Simulation summary

Compound & Space group & System & Functional & Remark & Result \\
\hline
amorphous In-Zn mixed oxide with a molar In-to-Zn ratio of 2:1 & - & In atom (with a share of the trapped electrons; neighbours O at 2.10, 2.15 and 2.28 Å; H at 1.95 Å; nearest metal In at 2.89 Å; 1.83 Å from the defect) at an O vacancy with one H 3.3 Å away (charge -1; as H on metal; the missing O was bonded to 3 In and 1 Zn; the metals nearest to the vacant site are In at 1.8 Å, In at 1.9 Å, In at 2.0 Å, In at 3.4 Å and In at 3.5 Å) & r2SCAN ΔSCF & not checked against measurements; a learned potential made the glass; metals trap two of the electrons, and in HSE06 such forms are almost never as stable as charge +1; without the cell's charged background, about 0.2 eV higher per unit of positive charge & In 3d core-level shift (CLS) from the mean In binding energy in the pristine film -0.02 eV \\
diamond cubic Si & Fd-3m, no. 227 & germanium-fluorine pair (Ge_Si–F_i), spin state with total moment 1 μB for defect charge 0 and 0 μB for defect charge -1, metastable form of the defect at charge 0 & HSE06 & one charge is never the lowest (negative U); the pair isn't bound at some charges & acceptor ionization energy (0/1-) 0.05 eV; transition level ε(0/1-) measured down from the CBM 1.09 eV \\
inward diffusion of S at the Ti(0001) surface & - & 1.9 S atoms/nm², from its most stable site up to 2.15 Å deep to that 2.15 to 4.3 Å deep & rev-vdW-DF2 + harmonic transition-state theory & not checked against measurements; magnetic, but relaxed without spin & base-10 logarithm of the rate constant in s⁻¹ at 200 °C -1.4; base-10 logarithm of the rate constant in s⁻¹ at 300 °C 1.1; base-10 logarithm of the rate constant in s⁻¹ at 400 °C 2.8 \\
clean monoclinic HfO2(-111) surface & - & N atom (bonded to 2 C and Si, and to Hf of the surface) of intact adsorbed SiH3(NiPr2), surface concentration Γ = 0.76 nm⁻² & HSE06 ΔSCF on r2SCAN+rVV10 geometries & its lab check passed, but had no case like this; at best metastable, as a reacted form is lower & BE(N 1s) relative to E_vac of the surface prior to adsorption (single-line experimental calibration) 403.38 eV \\
HfSiO4 & I41/amd, no. 141 & phosphorus-vacancy pair (P_Si–Va_Si), charge 0, spin 1/2, about C1 symmetry, nucleus: O with 1 Si at 1.63 Å and 2 Hf at 2.13 to 2.23 Å, 2.66 Å from the atom with the most spin & r2SCAN on HSE06 geometries & in a test radical the isotropic part was over 25% off the all-electron value & isotropic hyperfine parameter a for ¹⁷O -8.37 MHz; anisotropic ¹⁷O hyperfine coupling constant b (A∥ = a + 2b) -3.80 MHz \\
the gas-phase ligand exchange Mo(N(CH3)2)4 + SiH2I2 → Mo(N(CH3)2)3I + SiH2IN(CH3)2 & - & - & PBE0-D3(BJ) on a saddle from the learned potential OrbMol-v2 & not checked against measurements; DFT didn't confirm this saddle & relative electronic energy of the singlet TS for step 1 of 2 (separated reactants taken as zero) -9.4 kJ mol⁻¹ \\
silicon diffusion along the Σ=13 (510)[001] symmetric tilt boundary of body-centred cubic Mo & - & - & RPBE & the same calculation in r2SCAN missed its lab check & segregation energy relative to the most stable site in bulk Mo (negative = favourable) -0.99 eV \\
La interstitial in a-WO3 & - & net charge +3, Fermi energy at midgap, cell average over ground-state sites & DD-PBE0 on r2SCAN geometries & not checked against measurements; a learned potential made the glass; the glass settled further in some cells & solution energy (atomic La reference) -16.07 eV \\